| Crystal | Symmetry | System | Theory | Remark | Work function Φ [eV] |
|---|---|---|---|---|---|
| lanthanum zirconium niobium nitride (LaZrNbN3) | P2_1/m, #11 | (010) slab, 9.9 Å film | DFT-PBEsol | - | 3.11 |
| manganese silver aluminum sulfide (Mn2Ag2AlS6) | - | thin (010)-oriented layer, about 10 Å thick (on the ordered crystal's own axes), with Te for the outermost S | WC | - | 4.78 |
| titanium molybdenum germanide (Ti2MoGe2) | P4/mbm, #127 | (101) slab, 12.3 Å film | DFT (r2SCAN) | - | 4.00 |
| Rh7Ni2 | P-31m | (10-10) surface, 7.9 Å film | hybrid DFT (HSE06) | doubtful | 4.50 |